Calculated properties

- IrAl5 (space group P4/mmm): hybrid DFT (HSE06) DOS near EF (about ±0.4 eV) 0.264 states/eV per atom
- HoGa2 (space group Fd-3m): BEEF-vdW (remark: doubtful: the cell isn't fully relaxed) DOS near EF (about ±0.4 eV) 3.403 states/eV per atom, near-EF spin polarization -85.64 %, highest spin moment of any atom 3.408 μB [measured: HoGa2 (P6/mmm): ordered moment 9.5 μB (for Ho, 4.2 K)]